formula, case, method, remark, "infrared intensity (per cell, field normal to the surface) [km/mol]"
adsorbate-free (0001) surface of the α polymorph of Al₂O₃, "band of the symmetric C-H stretch of CH3 bonded to Si (3 modes per cell) at the reacting site after the step SiMe3(NMe2) → SiMe3* + NMe2*, computational cell 1.4 nm² in area", DFT (PBEsol), not checked against measurements; the product may have lower forms, 11